Computed values

Interstitial Fe in 3C-SiC (F-43m) (charge +2, no free-carrier scattering, 1e20 defects/cm³) was studied in HSE06 (partly with r2SCAN force constants) + T-matrix and Boltzmann transport (remark: the same calculation in r2SCAN missed its lab check on dopants that give free carriers; the defect's scattering is probably a little low), where its average phonon-defect scattering rate at 2 THz equals 0.31 ns⁻¹, its average phonon-defect scattering rate at 3 THz equals 1.8 ns⁻¹, its average phonon-defect scattering rate at 4 THz equals 6.4 ns⁻¹, its average phonon-defect scattering rate at 6 THz equals 36 ns⁻¹, its average phonon-defect scattering rate at 8 THz equals 95 ns⁻¹ and its average phonon-defect scattering rate at 12 THz equals 120 ns⁻¹.
Within r2SCAN+rVV10//rev-vdW-DF2, HCOOH* → COOH* + H* on ethylbenzene-precovered Mo(110) (1.7 molecules/nm²) (1.75 nm² cell, PhEt: ethylbenzene) (remark: the same calculation in rev-vdW-DF2 missed its lab check on clean surfaces' barriers; the barrier may be too high, as the path starts above the reactants' lowest state; the search may have missed a lower arrangement of the layer; the clean surface's cell may differ in width) is found to have a transition-state energy relative to that on the clean surface, both referenced to the gas phase of -0.01 eV.
Within ωB97X-D3(BJ), gaseous InMe2(iPr) (name: isopropyldimethylindium) is found to have a Hirshfeld charge of the indium atom of 0.58 e, a Hirshfeld charge on each CH3 ligand of -0.20 e and an isopropyl Hirshfeld charge of -0.18 e.
Al(CH3CH(CH2)CH3)I2* → Al(CH3CH(CH2)CH3)I* + I* on the Al-terminated Al3Ti(110) surface was studied in harmonic transition-state theory on RPBE//rev-vdW-DF2, where its log10 of the site-normalized backward rate constant in s⁻¹ at unit coverages, 300 °C equals 10.5 and its log10 of the reaction probability per gas-surface collision at 300 °C equals 0.0.
the Σ5 (310)[001] symmetric tilt grain boundary in rock-salt TiN was studied in RPBE (remark: not checked against measurements), where its W_sep (work of separation) equals 1.23 J/m².
Within r2SCAN+rVV10, GeH4 adsorbed on single-layer WSe2 without a substrate (intact molecule, surface coverage 0.66 nm^-2) is found to have a surface deformation energy of 0.00 eV, a ΔE_def of the adsorbate of 0.00 eV, an adsorbate-slab interaction energy, excluding deformation energies of -0.19 eV, a change in nonlocal dispersion energy on adsorption of -0.14 eV, an adsorption ΔZPE of 0.02 eV and a largest harmonic wavenumber of the adsorbed species of 2164 1/cm.
Within rev-vdW-DF2, the reaction SiF2* → SiF* + F* on Si-terminated tetragonal WSi2(112) (remark: not checked against measurements; the surface itself rearranges) is found to have a reaction energy for separately adsorbed reactants and products of -0.10 eV.
the surface reaction RuCl2(CO)3(ads) + Zn(ads) → RuCl(CO)3(ads) + ZnCl(ads) on Ru(0001) was studied in harmonic transition-state theory on optB88-vdW//rev-vdW-DF2 (remark: the same calculation in rev-vdW-DF2 missed its lab check on barriers; only an estimate, as no saddle converged), where its log10 of the site-normalized forward rate constant in s⁻¹ at unit coverages, 200 °C equals 8.3, its log10 of the site-normalized forward rate constant in s⁻¹ at unit coverages, 300 °C equals 9.0, its log10 of the site-normalized forward rate constant in s⁻¹ at unit coverages, 400 °C equals 9.6 and its log10 of the site-normalized backward rate constant in s⁻¹ at unit coverages, 300 °C equals 7.4.
one Sb atom on a free-standing 1H-TaS2 monolayer with a top-bottom S vacancy pair at the closest possible separation was studied in r2SCAN+rVV10 on rev-vdW-DF2 geometries (remark: this method missed its lab check; noisy, as this method makes the sheet falsely magnetic), where its maximum binding energy over all sites, relative to the free atom (positive = bound) equals 3.06 eV, its saddle-point energy for permeation relative to the free atom equals -2.30 eV, its relative energy of the deepest site (zero: adatom on pristine sheet) equals -1.25 eV and its energy change from an adatom on the pristine sheet to the transition state for crossing the sheet equals -0.49 eV.
An O atom (of a hydroxyl; neighbours Ga at 1.92 Å (which has 4 O), Zn at 1.96 Å (4 O), Zn at 2.39 Å (5 O); H at 0.974 Å; 0.97 Å from the defect) at interstitial H (charge +1; as a hydroxyl; nearest metals Zn at 2.3 Å, Ga at 2.4 Å, Zn at 2.8 Å, Zn at 2.9 Å and Zn at 3.1 Å) in amorphous InGaZnO4 of low density (5.53 g/cm³) was studied in LAK on r2SCAN geometries (remark: such values missed their lab check; a learned potential made the glass; the sign means little, as η is near 1), where its ¹⁷O quadrupolar coupling constant C_Q equals -6.55 MHz and its electric field gradient asymmetry parameter equals 0.79.
the gas-phase reaction LaCl2(NEt2) → LaCl2 + NEt2 was studied in a collision-limit estimate on PBE0-D3(BJ) (remark: not checked against measurements), where its maximum possible log10 k∞ at 200 °C, k∞ in s⁻¹ equals -20.4, its maximum possible log10 k∞ at 300 °C, k∞ in s⁻¹ equals -13.5 and its maximum possible log10 k∞ at 400 °C, k∞ in s⁻¹ equals -8.7.
Within rev-vdW-DF2, the band of the rock of NH2 bonded to Si (the 2nd highest in wavenumber of 3 such; one mode per cell) at the reacting site after the step N-H* + Hf(NMe2)4 → N-Hf(NMe2)3* + HNMe2 on (0001) surface of β-Si3N4 bearing 6.0 NH2 and 6.0 NH per square nanometer (1.5 nm² per periodic cell) (remark: such values missed their lab check in r2SCAN+rVV10; the product may have lower forms; less sure, as it couples to atoms that were held) is found to have a harmonic vibrational frequency of 838 1/cm.
Within ωB97M-V//ωB97X-D3(BJ), the gas-phase dissociative electron attachment e⁻ + Mo(CO)4(CNMe) → Mo(CO)4 + CNMe⁻ (as loosely held pieces) (CNMe: methyl isocyanide) (remark: not checked against measurements) is found to have an E_th (thermochemical, 0 K) of 1.93 eV.
Within ωB97M-V//ωB97X-D3(BJ), gaseous Zr(NH2)2 (name: diamidozirconium) (remark: a ground state's spin is unsure; spin-contaminated; not a one-electron transition, so may not be a spectrum's first strong band) is found to have a Zr 5s character of the orbital vacated on vertical ionization of 50 %, a Zr 4d character of the orbital vacated on vertical ionization of 46 % and an RMS radius of the orbital vacated by vertical ionization of 1.8 angstrom.
The reaction O-Hf(C5H5)(NMe2)2* + H2O2 → O-Hf(C5H5)(NMe2)(OOH)* + HNMe2 (co-reactant's ligand exchange; following O-H* + HfCp(NMe2)3 → O-Hf(C5H5)(NMe2)2* + HNMe2; the grafted Hf is bonded to one O of the surface) on hydroxylated (101) surface of α-cristobalite SiO2, 4.9 OH nm⁻², all single silanols (in-plane supercell area 1.63 nm²) was studied in transition-state theory on ωB97M-V//r2SCAN+rVV10 (remark: r2SCAN+rVV10 missed its lab check on barriers; a barrierless path may exist), where its log10 of the rate in s⁻¹ per unoccupied site for gas-phase reactant at 1 Torr crossing the barrier at 200 °C equals 4.3, its log10 of the rate in s⁻¹ per unoccupied site for gas-phase reactant at 1 Torr crossing the barrier at 300 °C equals 3.6, its log10 of the rate in s⁻¹ per unoccupied site for gas-phase reactant at 1 Torr crossing the barrier at 400 °C equals 3.1, its log10 of the rate constant in s⁻¹ from the adsorbed state at 100 °C equals 8.8, its log10 of the rate constant in s⁻¹ from the adsorbed state at 200 °C equals 9.5 and its log10 of the rate constant in s⁻¹ from the adsorbed state at 300 °C equals 9.9.
Within rev-vdW-DF2, Al(C2H5)(acac) adsorbed on Al-terminated RuAl(100) (acac: acetylacetonate) is found to have a length of the longest Al-O bond within the adsorbed species of 1.88 angstrom and a length of the longest C-O bond within the adsorbed species of 1.49 angstrom.